When an unsupported (101) slab of rutile GeO2 (space group P42/mnm) containing 5 cation layers (uncovered surfaces) is calculated with r2SCAN+rVV10 (remark: not checked against measurements), the surface stress along the cell's 4.40 Å edge (positive if tensile) is 0.31 N/m, the surface stress perpendicular to the cell's 4.40 Å edge (positive if tensile) is 1.56 N/m and the magnitude of the shear surface stress along the cell's 4.40 Å edge is 0.00 N/m.